DFT results

Q: What does r2SCAN give for Pt_i^0 in rhombohedral PtTe (R-3m) (supercell of 28 atoms)?
A: The electronic density of states near the Fermi level (within about 0.4 eV) is 0.424 states/eV per atom.

Task: estimate the PBE result for Bi substituting for Nb in β-Nb2N (P-31m) (1 in 18).
Answer: electronic density of states near the Fermi level (within about 0.4 eV) 0.460 states/eV per atom

Q: What does revPBE give for monoclinic VMoNi4 (C2/m)?
A: The electronic density of states near the Fermi level (within about 0.4 eV) is 0.828 states/eV per atom.

Q: What does PBE give for orthorhombic VPt2Si3 (Pmc2_1)?
A: The electronic density of states near the Fermi level (within about 0.4 eV) is 0.315 states/eV per atom.

Q: What does r2SCAN give for Au_Pt in cubic RuPtAl2 (Fm-3m) (substituted fraction x = 1/8)?
A: The electronic density of states near the Fermi level (within about 0.4 eV) is 0.359 states/eV per atom.

Q: What does revPBE give for Mo substituting for Hf (site 2 of 2) in Hf3TiN4 (P-1) (under +1.5% of biaxial strain in the (010) plane ({110} on the underlying cubic axes), 1 in 12)?
A: The electronic density of states near the Fermi level (within about 0.4 eV) is 0.381 states/eV per atom.

Q: What does vdW-DF2 give for V_C^0 in rhombohedral Ti2CN (R-3m) (supercell of 28 atoms)?
A: The electronic density of states near the Fermi level (within about 0.4 eV) is 0.328 states/eV per atom.

Task: estimate the r2SCAN result for V_C^0 (next to 3 Si and 1 Sn) in trigonal GeSi3C3Sn (P3m1) (supercell of 32 atoms).
Answer: electronic density of states near the Fermi level (within about 0.4 eV) 0.183 states/eV per atom